According to r²SCAN, Si (space group Fd-3m) (in shear on (110) along [1-10], other stresses relaxed) (remark: on a k-mesh that may miss the band edges) has a theoretical Eg at 0% strain in shear of 0.80 eV, a theoretical Eg at 1.4% strain in shear of 0.68 eV, a theoretical Eg at 3.5% strain in shear of 0.50 eV, a theoretical Eg at 7% strain in shear of 0.18 eV, a theoretical Eg at 10.5% strain in shear of 0.00 eV and a theoretical Eg at 14% strain in shear of 0.00 eV.

According to r²SCAN, SiC (space group P63mc) (4H polytype, in shear on (10-11) along [-12-10], other stresses relaxed) (remark: on a k-mesh that may miss the band edges) has a theoretical Eg at 0% strain in shear of 2.61 eV, a theoretical Eg at 1.4% strain in shear of 2.50 eV, a theoretical Eg at 3.5% strain in shear of 2.31 eV, a theoretical Eg at 7% strain in shear of 1.85 eV, a theoretical Eg at 10.5% strain in shear of 1.36 eV and a theoretical Eg at 14% strain in shear of 0.86 eV.

At the r²SCAN level, the (211) twin boundary in rutile SnO2 (remark: from thin grains and few k-points, so it can be tenths of an eV off) shows a theoretical energy gap of 1.07 eV.

At the HSE06 on r2SCAN geometries level, an ordered alloy with yttrium at a site fraction x = 1/8 on the gallium sublattice of GaAs (space group F-43m) (neutral Ga7YAs8 cell of symmetry F-43m, in tension along [111], other stresses relaxed) (remark: on a coarse k-mesh that may miss the band edges) shows a bandgap between the highest occupied and lowest unoccupied states at the maximum of the r2SCAN stress–strain curve (zero if the guest species contributes free carriers) of 0.41 eV.

According to r²SCAN, an ordered alloy with iron at a site fraction x = 1/8 on the aluminum sublattice of AlN (space group P63mc) (wurtzite structure, neutral Al7FeN8 cell of symmetry P3m1, in tension along [0001], other stresses relaxed) (remark: on a k-mesh that may miss the band edges) has a theoretical energy gap Eg at 0% elongation (top of the filled states to bottom of the empty states, vanishing if the solute adds free electrons or holes) of 1.79 eV, a theoretical energy gap Eg at 1% elongation (top of the filled states to bottom of the empty states, vanishing if the solute adds free electrons or holes) of 1.76 eV, a theoretical energy gap Eg at 2.5% elongation (top of the filled states to bottom of the empty states, vanishing if the solute adds free electrons or holes) of 1.71 eV, a theoretical energy gap Eg at 5% elongation (top of the filled states to bottom of the empty states, vanishing if the solute adds free electrons or holes) of 1.63 eV, a theoretical energy gap Eg at 7.5% elongation (top of the filled states to bottom of the empty states, vanishing if the solute adds free electrons or holes) of 1.56 eV and a theoretical energy gap Eg at 10% elongation (top of the filled states to bottom of the empty states, vanishing if the solute adds free electrons or holes) of 1.49 eV.

At the r²SCAN level, InP (space group F-43m) (in shear on (001) along [110], other stresses relaxed) (remark: on a k-mesh that may miss the band edges) shows a theoretical Eg at 0% strain in shear of 1.02 eV, a theoretical Eg at 1.4% strain in shear of 0.97 eV, a theoretical Eg at 3.5% strain in shear of 0.89 eV, a theoretical Eg at 7% strain in shear of 0.73 eV, a theoretical Eg at 10.5% strain in shear of 0.59 eV and a theoretical Eg at 14% strain in shear of 0.48 eV.

At the HSE06 on r2SCAN geometries level, SiO2 (space group P3121) (α-quartz structure, in tension along [2-1-10], other stresses relaxed) (remark: past the first instability in r2SCAN; on a coarse k-mesh that may miss the band edges) shows an Eg at the highest stress reached with r2SCAN of 3.61 eV.

According to PBEsol, the (-112) twin boundary in β-Ga2O3 (remark: from thin grains and few k-points, so it can be tenths of an eV off; the two grains' band edges are offset, which narrows the gap) has a theoretical energy gap of 1.99 eV.

At the r²SCAN level, C (space group Fd-3m) (in hydrostatic tension) (remark: on a k-mesh that may miss the band edges) shows a theoretical E_gap (avg. linear strain = 0%) of 4.36 eV, a theoretical E_gap (avg. linear strain = 0.8%) of 4.31 eV, a theoretical E_gap (avg. linear strain = 2%) of 4.22 eV, a theoretical E_gap (avg. linear strain = 4%) of 4.09 eV, a theoretical E_gap (avg. linear strain = 6%) of 3.96 eV and a theoretical E_gap (avg. linear strain = 8%) of 3.84 eV.

At the HSE06 level, the (-221) twin grain boundary in monoclinic HfO2 (remark: from thin grains and few k-points, so it can be tenths of an eV off; may depend on the cell's size) shows a theoretical energy gap of 5.82 eV, an energy of the highest occupied state relative to the bulk valence-band top of -0.11 eV and a lowest empty level referenced to the bulk CBM of 0.02 eV.

At the r²SCAN level, an ordered alloy with Al on 1 of 8 Ga sites in GaN (space group P63mc) (wurtzite structure, neutral Ga7AlN8 cell of symmetry P3m1, in shear on (10-10) along [-12-10], other stresses relaxed) (remark: on a k-mesh that may miss the band edges) shows a theoretical band gap at 0% shear strain (highest occupied to lowest unoccupied level, zero if the dopant adds carriers) of 2.60 eV, a theoretical band gap at 1.4% shear strain (highest occupied to lowest unoccupied level, zero if the dopant adds carriers) of 2.56 eV, a theoretical band gap at 3.5% shear strain (highest occupied to lowest unoccupied level, zero if the dopant adds carriers) of 2.49 eV, a theoretical band gap at 7% shear strain (highest occupied to lowest unoccupied level, zero if the dopant adds carriers) of 2.37 eV, a theoretical band gap at 10.5% shear strain (highest occupied to lowest unoccupied level, zero if the dopant adds carriers) of 2.24 eV and a theoretical band gap at 14% shear strain (highest occupied to lowest unoccupied level, zero if the dopant adds carriers) of 2.11 eV.

According to HSE06 on r2SCAN geometries, InSb (space group F-43m) (in tension along [100], other stresses relaxed) (remark: on a coarse k-mesh that may miss the band edges) has an Eg at the highest stress reached with r2SCAN of 0.00 eV.

According to rev-vdW-DF2, free-standing monolayer WSe2 (2H) under 4% biaxial tension has a theoretical band gap energy of 1.09 eV.

According to r²SCAN, CdTe (space group F-43m) (in tension along [100], other stresses relaxed) (remark: on a k-mesh that may miss the band edges) has a theoretical band gap at 0% tensile strain of 1.16 eV, a theoretical band gap at 1% tensile strain of 1.14 eV, a theoretical band gap at 2.5% tensile strain of 1.10 eV, a theoretical band gap at 5% tensile strain of 1.03 eV, a theoretical band gap at 7.5% tensile strain of 0.94 eV and a theoretical band gap at 10% tensile strain of 0.84 eV.

At the HSE06 on r2SCAN geometries level, Si3N4 (space group P63/m) (β-Si3N4-type structure, in uniaxial strain normal to (0001), lateral lattice held) (remark: on a coarse k-mesh that may miss the band edges) shows an Eg at the highest stress reached with r2SCAN of 2.29 eV.

At the HSE06 level, the [1-10]-axis (221) symmetric tilt GB in rutile-structured TiO2 (remark: from thin grains and few k-points, so it can be tenths of an eV off; the two grains' band edges are offset, which narrows the gap; may depend on the cell's size) shows a theoretical energy gap of 3.45 eV, an energy of the highest occupied state relative to the bulk valence-band top of -0.21 eV and a lowest empty level referenced to the bulk CBM of 0.09 eV.

According to HSE06, the Σ11 (113)[1-10] symmetric tilt grain boundary in rock-salt MgO (remark: from thin grains and few k-points, so it can be tenths of an eV off; the two grains' band edges are offset, which narrows the gap) has a theoretical energy gap of 3.90 eV, an energy of the highest occupied state relative to the bulk valence-band top of -0.05 eV and a lowest empty level referenced to the bulk CBM of -0.70 eV.

At the HSE06 on r2SCAN geometries level, Ge (space group Fd-3m) (in shear on (110) along [1-10], other stresses relaxed) (remark: on a coarse k-mesh that may miss the band edges) shows an Eg at the highest stress reached with r2SCAN of 0.00 eV.

According to r²SCAN, decohesion between adjacent (110) planes in ZnSe (space group F-43m) (cut between atomic planes 2.00 Å apart, with Zn and Se outermost on both sides) (remark: on a k-mesh that may miss the band edges) has a theoretical Eg (rigid opening δ = 0.15 Å) of 1.80 eV, a theoretical Eg (rigid opening δ = 0.3 Å) of 1.75 eV, a theoretical Eg (rigid opening δ = 0.45 Å) of 1.71 eV, a theoretical Eg (rigid opening δ = 0.6 Å) of 1.67 eV, a theoretical Eg (rigid opening δ = 0.8 Å) of 1.62 eV and a theoretical Eg (rigid opening δ = 1.05 Å) of 1.56 eV.

At the HSE06 level, the (-211) twin grain boundary in monoclinic ZrO2 (remark: from thin grains and few k-points, so it can be tenths of an eV off; the two grains' band edges are offset, which narrows the gap; a lower structure may exist) shows a theoretical energy gap of 5.03 eV, an energy of the highest occupied state relative to the bulk valence-band top of 0.02 eV and a lowest empty level referenced to the bulk CBM of 0.05 eV.

At the HSE06 on r2SCAN geometries level, SrTiO3 (space group Pm-3m) (cubic perovskite structure, in shear on (001) along [100], other stresses relaxed) (remark: in r2SCAN the structure is unstable, or nearly so, even before it's strained; on a coarse k-mesh that may miss the band edges) shows an Eg at the highest stress reached with r2SCAN of 1.38 eV.

At the HSE06 level, the (10-11) twin boundary in corundum Al2O3 (remark: from thin grains and few k-points, so it can be tenths of an eV off; the two grains' band edges are offset, which narrows the gap; a lower structure may exist) shows a theoretical energy gap of 7.55 eV, an energy of the highest occupied state relative to the bulk valence-band top of 0.33 eV and a lowest empty level referenced to the bulk CBM of -0.17 eV.

According to HSE06 on r2SCAN geometries, ZnO (space group P63mc) (wurtzite structure, in shear on (0001) along [1-100], other stresses relaxed) (remark: on a coarse k-mesh that may miss the band edges) has an Eg at the highest stress reached with r2SCAN of 2.22 eV.